Simulation summary

We ran DFT-HSE06 on F<sub>i</sub>-F<sub>C</sub> in 4H-silicon carbide (4H polytype, charge +1, spin 1/2, on the quasi-cubic site of C, about C1 symmetry, nucleus: Si with 1 F at 1.76 Å and 3 C at 1.83 to 1.85 Å, 3.64 Å from the atom with the most spin) (remark: probably depends on the cell's size; the isotropic part lacks core polarization) and found that its Fermi-contact hyperfine coupling a for silicon-29 is -24.9 MHz and its A<sub>dip</sub>(²⁹Si) (A∥ = A<sub>iso</sub> + 2A_dip) is -12.4 MHz.
We ran DFT-HSE06 on Si<sub>i</sub>-Sn<sub>Si</sub> in silicon (charge +1, spin 1/2, about Cs symmetry, nucleus: Si with 4 Si at 2.35 to 2.38 Å, 3.06 Å from the atom with the most spin, mean of 2 alike) (remark: this charge is never the stable one; the isotropic part lacks core polarization) and found that its Fermi-contact hyperfine coupling a for silicon-29 is -18.2 MHz and its A<sub>dip</sub>(²⁹Si) (A∥ = A<sub>iso</sub> + 2A_dip) is -1.48 MHz.
We ran PBEsol on HSE06 geometries on a Ti<sub>i</sub> center in β-silicon nitride (charge 0, spin 1, about Ci symmetry, nucleus: Si with 4 N at 1.73 to 1.74 Å, 3.47 Å from the atom with the most spin, mean of 2 alike, the higher in isotropic coupling's size of 2 such) (remark: this charge is never the stable one; the isotropic part lacks core polarization) and found that its Fermi-contact hyperfine coupling a for silicon-29 is -14.7 MHz and its A<sub>dip</sub>(²⁹Si) (A∥ = A<sub>iso</sub> + 2A_dip) is -0.45 MHz.